First-principles data

Crystal, Symmetry, System, Theory, Remark, Activation energy for H2S* dissociation (ML potential energies and geometries) [eV], MLIP transition-state energy for H2S dissociation on MLIP-relaxed structures [eV]
NiScGe3, "Cmmm, #65", (131) facet, "PET-MAD, on structures that it relaxed and DFT didn't", "on (131), S next to Sc, H to Ni and Sc", 0.22, -0.60